Formula	Space group	Functional	ΔEf [eV/atom]
InGe2Te3	P-3m1	r2SCAN	-0.1